With HSE06 on r2SCAN+rVV10 geometries, we obtain for a 4-layer stack of BN in Ab Bc Cb Bc stacking (sites lettered from the bottom, anions in capitals) (remark: not checked against measurements) a calculated band gap of 5.5 eV.